Br6 Ge1 Mn2 (#12), two-dimensional (2D) nanosheet, layer number N = 1
functional: HSE
hole effective mass m_h* harmonically averaged over directions: 1.121 m₀
highest spin moment of any atom: 4.658 μB

C3 Ge7 Si4 (#160)
functional: GGA-PBEsol
DOS near E_F (about ±0.4 eV): 0.131 states/eV per atom

Y6CSe5 (C2/m), neutral Se interstitial, 36-atom cell, from the pure elements
functional: GGA-PBEsol
E_f: 1.46 eV

Sn4Ge4Se5Te3 (Pm), sheet, 1 layer
functional: rev-vdW-DF2
remark: doubtful
EA: 3.87 eV